Computed values

Formula & System & Functional & Remark & Quadrupole coupling C_Q of ¹⁷O [MHz] \\
\hline
amorphous indium zinc oxide with an atomic In:Zn ratio of 5:1 & O atom (bonded to 4 In; 3.23 Å from the defect) at an O vacancy (charge +2; the missing O was bonded to 2 In and 1 Zn; nearest metals Zn at 2.3 Å, In at 2.3 Å, In at 2.5 Å, Zn at 3.0 Å and Zn at 3.1 Å) & LAK on r²SCAN geometries & such values missed their lab check; a learned potential made the glass & -2.34 \\